AlRu<sub>2</sub>W (Fm-3m, No. 225) by r2SCAN -> a-axis lattice constant 6.089 Å